Relaxed structures from a DFT study of interstitial Be at the Ga core of the 30° Shockley partial in GaAs (F-43m)

They can include metastable forms and reference structures, such as a clean host or a free molecule. Learned potentials proposed many of the starting structures, and made any amorphous part.

The defect in the dipole's cell (As288BeGa288, charge +2), relaxed in r2SCAN:
577
Lattice="21.4436 -19.6645 0.9696 20.3312 19.6645 -0.8532 0 0 16.0337" pbc="T T T"
As 12.493 9.402 -0.353
Ga 28.728 10.206 -0.269
As 17.193 6.132 -0.178
Ga 26.454 6.944 -0.188
As 19.486 9.395 -0.159
As 26.425 9.39 -0.201
Ga 14.827 10.21 -0.229
Ga 21.802 10.209 -0.152
As 14.853 12.676 -0.203
As 21.918 2.855 -0.06
Ga 17.258 3.681 -0.111
Ga 24.22 3.676 -0.078
As 24.151 6.125 -0.142
Ga 19.512 6.942 -0.144
As 21.804 12.663 -0.118
Ga 17.187 13.484 -0.126
Ga 24.114 13.478 -0.145
As 24.136 15.932 -0.071
As 17.247 15.945 -0.036
Ga 19.582 16.779 -0.013
As 12.968 -0.46 0.149
As 19.733 -0.413 0.075
Ga 15.212 0.411 0.061
Ga 22.035 0.405 0.059
As 17.565 -3.683 0.22
Ga 19.868 -2.863 0.188
Ga 12.987 -2.921 0.295
Ga 26.852 -2.87 0.258
As 29.297 -6.939 0.412
As 31.657 -3.588 0.417
Ga 10.729 -6.308 0.477
Ga 31.626 -6.087 0.506
As 10.757 -3.899 0.483
As 8.395 -7.021 0.605
Ga 6.1 -2.902 0.725
Ga 34.029 -2.865 0.856
As 6.137 -0.429 0.864
Ga 3.901 0.443 0.971
As 41.212 -0.421 1.111
Ga 38.927 0.424 1.182
As 4.219 2.885 1.209
As 34.376 -0.432 1.326
Ga 6.582 3.683 1.274
Ga 32.257 0.733 1.366
As 6.636 6.141 1.377
Ga 34.472 3.787 1.509
As 34.533 6.216 1.548
Ga 8.981 6.921 1.565
Ga 11.326 10.239 1.626
As 11.426 2.806 1.69
As 13.688 6.127 1.728
Ga 29.926 6.974 1.748
As 29.897 9.416 1.716
As 9.58 -0.624 1.77
As 32.172 3.096 1.827
Ga 13.742 3.67 1.804
As 27.625 6.139 1.8
Ga 16.015 6.942 1.811
As 15.999 9.4 1.788
As 22.958 9.392 1.848
Ga 18.325 10.21 1.843
Ga 25.268 10.205 1.812
As 25.261 12.654 1.84
As 18.431 2.857 1.917
As 25.396 2.864 1.929
Ga 20.741 3.674 1.928
Ga 27.694 3.687 1.894
As 20.676 6.125 1.868
Ga 22.986 6.941 1.86
As 18.34 12.667 1.878
Ga 20.66 13.486 1.898
As 30.182 -0.373 2.012
Ga 25.517 0.418 2.049
As 20.709 15.942 1.98
Ga 23.027 16.774 1.963
As 16.278 -0.416 2.12
As 23.224 -0.417 2.069
Ga 11.764 0.392 2.082
Ga 18.574 0.41 2.076
As 18.731 -16.78 2.215
Ga 21.05 -15.95 2.181
As 21.047 -3.682 2.201
Ga 16.409 -2.868 2.224
Ga 23.357 -2.867 2.206
As 21.109 -13.496 2.257
Ga 16.506 -12.652 2.317
Ga 23.431 -12.68 2.268
As 16.506 -10.209 2.341
As 23.453 -10.223 2.297
Ga 18.815 -9.397 2.298
Ga 25.779 -9.412 2.342
As 25.775 -6.951 2.316
As 18.793 -6.948 2.282
Ga 21.104 -6.134 2.267
As 14.117 -3.706 2.314
As 28.07 -3.667 2.296
Ga 30.391 -2.818 2.341
Ga 14.156 -6.158 2.359
Ga 28.101 -6.133 2.388
Ga 9.556 -3.012 2.414
As 30.448 -10.264 2.493
Ga 11.873 -9.439 2.479
As 11.862 -6.999 2.502
As 32.792 -6.943 2.547
Ga 7.234 -6.203 2.619
As 7.25 -3.759 2.674
Ga 35.135 -6.17 2.767
Ga 7.49 0.411 2.752
As 35.191 -3.705 2.86
Ga 37.545 -2.888 2.949
As 2.832 -0.425 2.98
Ga 0.554 0.425 3.041
As 37.777 -0.429 3.181
Ga 35.532 0.472 3.297
As 7.794 2.824 3.267
As 35.623 2.923 3.468
Ga 10.169 3.58 3.616
As 10.162 6.066 3.602
Ga 33.322 6.969 3.566
Be 31.047 3.809 3.696
As 31.064 6.059 3.683
Ga 12.491 6.921 3.707
As 12.493 9.398 3.657
Ga 28.735 10.23 3.724
As 17.187 6.126 3.832
Ga 26.459 6.952 3.805
As 19.487 9.395 3.85
As 26.431 9.402 3.802
Ga 14.826 10.208 3.783
As 14.85 12.673 3.811
As 14.926 2.852 3.852
As 21.913 2.856 3.94
As 28.966 2.968 3.854
Ga 17.251 3.671 3.901
Ga 24.21 3.68 3.913
As 24.154 6.131 3.86
Ga 19.508 6.939 3.865
Ga 21.805 10.211 3.856
As 21.815 12.668 3.89
Ga 17.182 13.481 3.885
Ga 24.13 13.488 3.862
As 24.179 15.946 3.936
Ga 28.974 0.533 3.966
As 17.238 15.94 3.976
Ga 19.569 16.773 4
As 19.761 -0.419 4.072
As 26.711 -0.396 4.062
Ga 15.057 0.408 4.094
Ga 22.049 0.407 4.051
As 22.185 -16.78 4.178
Ga 24.517 -15.952 4.19
Ga 17.601 -15.936 4.239
As 17.576 -3.692 4.225
As 24.548 -3.677 4.23
Ga 19.876 -2.869 4.193
As 12.733 -0.437 4.205
As 17.647 -13.485 4.305
As 24.584 -13.497 4.275
Ga 19.96 -12.67 4.27
Ga 26.917 -12.69 4.34
As 19.972 -10.216 4.299
Ga 22.289 -9.402 4.297
As 15.324 -6.971 4.347
As 22.274 -6.946 4.279
Ga 17.628 -6.144 4.287
Ga 24.595 -6.135 4.304
Ga 12.941 -2.885 4.306
Ga 26.866 -2.849 4.262
As 13.039 -10.259 4.443
As 26.948 -10.227 4.36
Ga 15.339 -9.42 4.357
As 29.292 -6.943 4.42
As 31.64 -3.607 4.419
Ga 29.282 -9.42 4.47
Ga 10.671 -6.14 4.493
Ga 31.621 -6.099 4.515
As 10.637 -3.662 4.506
As 8.383 -6.99 4.609
Ga 6.17 -2.906 4.728
Ga 33.996 -2.874 4.849
As 6.411 -0.441 4.825
Ga 4.085 0.415 4.947
As 41.165 -0.427 5.135
As 34.259 -0.409 5.218
Ga 38.895 0.429 5.205
As 4.247 2.872 5.209
Ga 6.597 3.673 5.268
As 6.645 6.134 5.373
As 32.15 3.11 5.542
Ga 34.487 3.786 5.49
As 34.529 6.216 5.543
Ga 32.196 0.742 5.61
Ga 8.986 6.92 5.567
Ga 29.92 6.984 5.642
Ga 11.327 10.238 5.634
As 11.385 2.782 5.721
As 13.676 6.109 5.742
As 29.894 9.423 5.701
Ga 13.723 3.645 5.823
Ga 27.67 3.702 5.796
As 27.62 6.151 5.8
Ga 16.007 6.932 5.821
As 15.996 9.393 5.798
Ga 25.267 10.2 5.816
As 18.436 2.857 5.922
As 25.381 2.867 5.915
Ga 20.744 3.674 5.932
As 20.678 6.125 5.874
Ga 22.988 6.939 5.863
As 22.958 9.389 5.856
Ga 18.323 10.205 5.851
As 25.256 12.648 5.854
As 18.341 12.664 5.884
Ga 20.663 13.485 5.902
As 30.135 -0.397 6.019
Ga 18.591 0.409 6.049
Ga 25.484 0.42 6.026
As 20.715 15.942 5.982
Ga 23.034 16.78 5.958
As 16.302 -0.422 6.068
As 23.201 -0.419 6.071
As 18.725 -16.777 6.225
Ga 21.044 -15.946 6.194
As 21.043 -3.684 6.212
Ga 16.411 -2.873 6.217
Ga 23.351 -2.868 6.21
As 21.105 -13.494 6.267
Ga 16.504 -12.654 6.323
Ga 23.426 -12.674 6.278
As 23.451 -10.219 6.305
Ga 18.814 -9.398 6.308
As 25.773 -6.95 6.325
As 18.79 -6.948 6.294
Ga 21.101 -6.136 6.276
As 14.12 -3.71 6.291
As 28.066 -3.668 6.306
Ga 11.627 0.381 6.279
As 16.504 -10.209 6.353
Ga 11.871 -9.442 6.439
Ga 25.777 -9.411 6.352
As 11.865 -7.003 6.441
Ga 14.16 -6.161 6.351
Ga 28.099 -6.136 6.397
Ga 30.397 -2.848 6.361
As 30.449 -10.266 6.499
As 32.789 -6.946 6.556
Ga 7.229 -6.217 6.641
Ga 9.524 -3.011 6.632
As 7.226 -3.777 6.722
Ga 35.127 -6.159 6.773
As 35.172 -3.689 6.863
As 2.864 -0.417 6.925
Ga 37.529 -2.885 6.953
Ga 0.576 0.424 7.005
Ga 7.351 0.431 6.953
As 37.692 -0.42 7.176
As 9.517 -0.618 7.262
Ga 35.419 0.466 7.282
As 7.758 2.85 7.295
As 35.593 2.913 7.465
Ga 10.148 3.598 7.639
Ga 31.039 3.808 7.625
As 10.154 6.078 7.614
Ga 33.367 7.013 7.565
As 31.051 6.235 7.669
Ga 12.488 6.925 7.716
As 12.493 9.4 7.665
Ga 28.729 10.206 7.724
As 28.791 2.909 7.833
As 17.194 6.131 7.84
Ga 26.452 6.949 7.806
As 26.425 9.394 7.811
Ga 14.826 10.213 7.789
As 14.85 12.681 7.814
Ga 28.88 0.472 7.941
As 14.948 2.85 7.86
As 21.913 2.854 7.948
Ga 17.26 3.68 7.906
Ga 24.213 3.678 7.915
As 24.15 6.127 7.869
Ga 19.513 6.941 7.872
As 19.488 9.394 7.858
Ga 21.804 10.207 7.864
As 21.805 12.661 7.899
Ga 17.185 13.485 7.888
Ga 24.116 13.476 7.872
As 24.138 15.93 7.946
As 26.631 -0.419 8.045
As 17.243 15.946 7.973
Ga 19.579 16.78 8.001
As 19.73 -0.414 8.087
Ga 15.214 0.411 8.078
Ga 22.03 0.405 8.062
As 22.192 -16.782 8.18
Ga 24.524 -15.955 8.19
Ga 17.583 -15.944 8.242
As 17.564 -3.683 8.235
As 24.531 -3.69 8.236
Ga 19.867 -2.864 8.202
As 12.97 -0.46 8.166
As 17.638 -13.493 8.312
As 24.587 -13.501 8.276
Ga 19.954 -12.676 8.279
Ga 26.922 -12.701 8.342
As 19.968 -10.223 8.307
Ga 22.285 -9.409 8.307
As 22.269 -6.955 8.287
Ga 17.621 -6.135 8.296
Ga 24.587 -6.145 8.312
Ga 12.988 -2.921 8.311
Ga 26.843 -2.867 8.265
As 13.027 -10.208 8.449
As 26.949 -10.236 8.366
Ga 15.338 -9.403 8.365
As 15.314 -6.954 8.358
As 29.289 -6.949 8.429
As 31.642 -3.615 8.436
Ga 29.281 -9.426 8.477
Ga 10.73 -6.308 8.491
Ga 31.619 -6.105 8.526
As 10.758 -3.9 8.5
As 8.396 -7.022 8.615
Ga 6.102 -2.903 8.742
Ga 33.997 -2.853 8.866
As 6.141 -0.43 8.882
Ga 3.906 0.442 8.988
As 41.188 -0.418 9.121
Ga 38.893 0.422 9.181
As 4.22 2.884 9.228
As 34.21 -0.396 9.257
Ga 6.583 3.683 9.292
As 6.636 6.14 9.394
Ga 34.499 3.775 9.503
As 34.527 6.206 9.549
As 32.176 3.06 9.627
Ga 8.981 6.92 9.583
Ga 11.327 10.236 9.644
As 11.427 2.805 9.707
As 13.689 6.127 9.746
Ga 29.9 7.004 9.698
As 29.892 9.438 9.722
As 9.582 -0.625 9.788
Ga 13.743 3.67 9.822
Ga 27.644 3.71 9.85
As 27.612 6.154 9.812
Ga 16.016 6.942 9.828
As 16 9.401 9.804
Ga 25.269 10.203 9.826
As 30.007 -0.432 9.931
As 18.435 2.857 9.934
As 25.366 2.861 9.933
Ga 20.745 3.673 9.943
As 20.679 6.124 9.885
Ga 22.989 6.939 9.874
As 22.96 9.39 9.865
Ga 18.326 10.21 9.859
As 18.34 12.667 9.892
As 25.263 12.653 9.858
Ga 20.661 13.486 9.913
Ga 25.485 0.412 10.044
Ga 32.141 0.675 9.954
As 20.709 15.942 9.993
Ga 23.027 16.774 9.977
As 16.282 -0.416 10.137
As 23.201 -0.422 10.08
Ga 11.766 0.392 10.1
Ga 18.579 0.409 10.093
As 18.718 -16.784 10.225
Ga 21.041 -15.954 10.196
As 21.041 -3.686 10.217
Ga 16.411 -2.868 10.241
Ga 23.349 -2.872 10.22
As 21.103 -13.501 10.273
Ga 16.504 -12.657 10.33
Ga 23.427 -12.685 10.285
As 23.447 -10.229 10.314
Ga 18.813 -9.401 10.313
As 18.789 -6.951 10.298
As 25.763 -6.962 10.333
Ga 21.1 -6.138 10.283
As 14.118 -3.704 10.331
As 28.038 -3.688 10.311
Ga 30.355 -2.856 10.348
As 16.502 -10.212 10.356
Ga 25.773 -9.421 10.358
Ga 14.157 -6.157 10.375
Ga 28.087 -6.151 10.405
Ga 9.557 -3.013 10.431
As 30.447 -10.266 10.51
Ga 11.877 -9.437 10.489
As 11.863 -6.997 10.519
As 32.792 -6.948 10.564
Ga 7.236 -6.207 10.633
As 7.251 -3.762 10.691
Ga 35.13 -6.159 10.78
Ga 7.492 0.41 10.77
As 35.181 -3.687 10.867
Ga 37.542 -2.895 10.958
As 2.828 -0.425 10.991
Ga 0.548 0.424 11.045
As 37.747 -0.435 11.182
Ga 35.477 0.412 11.275
As 7.795 2.823 11.284
As 35.601 2.881 11.474
Ga 10.17 3.58 11.634
As 10.163 6.066 11.619
Ga 33.385 6.993 11.581
Ga 31.032 3.836 11.666
As 31.058 6.249 11.707
Ga 12.492 6.921 11.725
As 12.494 9.398 11.675
Ga 28.732 10.232 11.742
As 17.189 6.126 11.849
Ga 26.454 6.954 11.828
As 26.43 9.402 11.823
Ga 14.826 10.21 11.796
As 14.85 12.677 11.821
Ga 28.882 0.445 11.921
As 14.929 2.852 11.87
As 28.802 2.894 11.857
Ga 17.254 3.671 11.919
Ga 24.212 3.681 11.937
As 24.153 6.13 11.88
Ga 19.51 6.939 11.882
As 19.488 9.395 11.866
Ga 21.806 10.21 11.873
As 21.815 12.668 11.906
Ga 17.184 13.479 11.899
Ga 24.13 13.487 11.879
As 21.916 2.855 11.961
As 17.24 15.937 11.985
As 24.178 15.946 11.952
Ga 19.57 16.773 12.011
As 19.764 -0.418 12.093
As 26.63 -0.424 12.08
Ga 15.06 0.408 12.112
Ga 22.052 0.406 12.076
As 22.18 -16.781 12.193
Ga 24.513 -15.953 12.206
Ga 17.585 -15.949 12.248
As 17.578 -3.691 12.243
As 24.528 -3.692 12.248
Ga 19.878 -2.869 12.212
As 12.735 -0.437 12.222
As 17.636 -13.496 12.319
As 24.583 -13.499 12.292
Ga 19.953 -12.678 12.286
As 19.965 -10.224 12.315
Ga 22.283 -9.41 12.314
As 22.266 -6.955 12.296
Ga 17.631 -6.141 12.304
Ga 24.585 -6.148 12.322
Ga 12.942 -2.885 12.323
Ga 26.842 -2.873 12.281
Ga 26.916 -12.691 12.357
As 26.947 -10.228 12.377
Ga 15.35 -9.41 12.374
As 15.328 -6.964 12.364
As 29.291 -6.944 12.436
As 31.639 -3.602 12.428
Ga 32.262 0.715 12.398
As 13.049 -10.24 12.461
Ga 29.281 -9.421 12.487
Ga 10.672 -6.14 12.51
Ga 31.621 -6.098 12.528
As 10.638 -3.662 12.524
As 8.383 -6.99 12.627
Ga 6.17 -2.908 12.745
As 6.408 -0.442 12.84
Ga 34.003 -2.869 12.876
Ga 4.082 0.415 12.96
As 41.163 -0.426 13.138
Ga 38.894 0.431 13.201
As 4.246 2.872 13.224
Ga 6.596 3.673 13.284
As 34.28 -0.413 13.351
As 6.645 6.135 13.39
Ga 34.534 3.757 13.518
As 34.527 6.193 13.571
Ga 8.986 6.922 13.584
As 11.385 2.782 13.738
As 32.21 3.001 13.687
Ga 29.891 7.014 13.728
As 29.889 9.445 13.733
Ga 11.327 10.243 13.651
Ga 13.723 3.645 13.839
As 13.677 6.109 13.759
As 27.612 6.144 13.827
Ga 16.007 6.933 13.837
As 15.996 9.394 13.812
Ga 25.267 10.2 13.839
As 30.137 -0.388 13.944
As 18.44 2.858 13.942
Ga 27.662 3.696 13.884
As 20.68 6.125 13.893
Ga 22.989 6.938 13.886
As 22.958 9.389 13.874
Ga 18.323 10.206 13.867
As 25.256 12.648 13.873
As 18.341 12.665 13.901
Ga 20.662 13.486 13.918
As 25.375 2.862 13.95
Ga 20.749 3.674 13.955
As 20.713 15.944 13.996
Ga 23.032 16.781 13.974
As 16.304 -0.422 14.087
As 23.201 -0.422 14.103
Ga 18.594 0.409 14.071
Ga 25.486 0.414 14.075
As 18.712 -16.777 14.24
Ga 21.036 -15.947 14.207
As 21.041 -3.686 14.232
Ga 16.412 -2.873 14.235
Ga 23.35 -2.872 14.234
As 21.103 -13.495 14.283
Ga 16.505 -12.664 14.342
Ga 23.425 -12.675 14.294
As 23.45 -10.22 14.322
Ga 18.813 -9.403 14.326
As 18.788 -6.952 14.312
As 25.773 -6.95 14.342
Ga 21.1 -6.139 14.295
As 14.12 -3.709 14.309
As 28.065 -3.665 14.322
Ga 11.626 0.381 14.295
As 16.502 -10.217 14.371
Ga 25.777 -9.411 14.369
Ga 14.162 -6.16 14.369
Ga 28.101 -6.135 14.414
Ga 30.396 -2.84 14.367
As 30.449 -10.264 14.516
Ga 11.877 -9.44 14.464
As 11.865 -7.002 14.459
As 32.791 -6.939 14.571
Ga 9.523 -3.011 14.649
Ga 7.229 -6.219 14.661
As 7.225 -3.779 14.74
Ga 35.134 -6.163 14.788
As 35.188 -3.695 14.879
As 2.861 -0.416 14.938
Ga 37.546 -2.892 14.969
Ga 0.573 0.426 15.016
Ga 7.348 0.431 14.968
Ga 32.155 0.726 14.952
As 37.766 -0.433 15.194
As 9.514 -0.618 15.277
As 7.757 2.85 15.311
Ga 35.521 0.449 15.377
As 35.601 2.906 15.518
As 10.154 6.078 15.63
Ga 33.378 7.013 15.599
Ga 10.148 3.598 15.655
As 31.062 6.241 15.709
Ga 12.488 6.926 15.732
Ga 31.065 3.822 15.826
As 14.947 2.85 15.876
As 28.823 2.88 15.886
Ga 28.94 0.426 16.02
As 26.666 -0.423 16.083
As 22.19 -16.78 16.193
Ga 24.523 -15.954 16.204
Ga 17.588 -15.942 16.272
As 17.641 -13.492 16.333
As 24.588 -13.499 16.292
Ga 19.956 -12.675 16.297
As 19.97 -10.222 16.325
Ga 22.287 -9.408 16.325
As 22.272 -6.953 16.305
Ga 17.622 -6.135 16.314
Ga 24.59 -6.144 16.33
As 24.538 -3.689 16.256
Ga 26.923 -12.698 16.359
As 26.952 -10.231 16.383
Ga 15.34 -9.402 16.384
As 15.315 -6.954 16.375
As 13.031 -10.208 16.47
Ga 29.285 -9.419 16.494
